According to rev-vdW-DF2//r²SCAN+rVV10, the etch step XeF2(g) → F (on 3 Ti) + XeF (near the surface, with no covalent bond to it) (XeF2 breaking its Xe-F bond) on bare TiN(111), ending in Ti (0.93 nm² cell) (remark: not checked against measurements; its electronic state is in doubt; r2SCAN+rVV10's magnetism here may be an artefact) has a ΔE_rxn (separated reactants → product) of -5.26 eV.